First-principles data

Al(CH3)3 on the Al/Sc-terminated (111) surface of Al3Sc at an initial I coverage of 5.2 atoms nm⁻², slab cell with a surface area of 1.16 nm²
functional: RPBE//rev-vdW-DF2
remark: the same calculation in rev-vdW-DF2 missed its lab check on clean surfaces; it binds differently on the clean surface
change in adsorption energy from the clean surface (positive if weaker): 0.62 eV

SiH3 adsorbed on Ru(10-15) precovered with 8.9 O per nm², 1.35 nm² cell
functional: rev-vdW-DF2
remark: this method missed its lab check on clean surfaces; the layer rearranges into a higher form than its reference, and a lower one may exist; an adsorbed state may be short-lived; the search may have missed a lower arrangement of the layer
change in adsorption energy from the clean surface (positive if weaker): 0.57 eV

Rh(acac)(cod) adsorbed on Rh(111) precovered with 11.4 Al per nm², 1.57 nm² cell, acac: acetylacetonate, cod: 1,5-cyclooctadiene
functional: optB88-vdW//rev-vdW-DF2
remark: the same calculation in rev-vdW-DF2 missed its lab check on clean surfaces; a bond is so stretched that an adsorbate may be little more than its pieces; the layer has a lower arrangement that the search missed; the search may have missed a lower arrangement of the layer; it binds differently on the clean surface
change in adsorption energy from the clean surface (positive if weaker): -1.68 eV

SiH3SiH2SiH2 adsorbed on Co/Si-terminated CoSi(100) precovered with 4.3 PF3 per nm², 1.17 nm² cell
functional: RPBE//rev-vdW-DF2
remark: the same calculation in rev-vdW-DF2 missed its lab check on clean surfaces; an adsorbed state may be short-lived; an adsorbate has partly split
change in adsorption energy from the clean surface (positive if weaker): 2.51 eV

IrCp(CO)2 adsorbed on Ir(211) precovered with 7.7 O per nm², slab cell with a surface area of 1.82 nm²
functional: r2SCAN+rVV10//rev-vdW-DF2
remark: the same calculation in rev-vdW-DF2 missed its lab check on clean surfaces; an adsorbed state may be short-lived; an adsorbate's ring lies on the surface, and has nearly left its metal; a pose with a barely broken bond is lower; it may split as it lands
change in adsorption energy from the clean surface (positive if weaker): 2.65 eV

SiHI2 adsorbed on Si-terminated C54-TiSi2(111) precovered with 3.9 (Cp) per nm², slab cell with a surface area of 1.82 nm²
functional: r2SCAN+rVV10//rev-vdW-DF2
remark: the same calculation in rev-vdW-DF2 missed its lab check on clean surfaces; the layer rearranges into a higher form than its reference, and a lower one may exist; an adsorbed state may be short-lived; the layer has a lower arrangement that the search missed; the clean surface's cell may differ in width
change in adsorption energy from the clean surface (positive if weaker): 1.21 eV

CH2 adsorbed on Si-terminated tetragonal WSi2(112) precovered with 4.8 CH3 per nm², 1.24 nm² cell
functional: rev-vdW-DF2
remark: this method missed its lab check on clean surfaces; the surface itself rearranges
change in adsorption energy from the clean surface (positive if weaker): 0.38 eV

NO adsorbed on Mo(110) precovered with 2.9 (CH3)3CN per nm², 1.75 nm² cell
functional: r2SCAN+rVV10//rev-vdW-DF2
remark: the same calculation in rev-vdW-DF2 missed its lab check on clean surfaces; the clean surface's cell may differ in width
change in adsorption energy from the clean surface (positive if weaker): 0.01 eV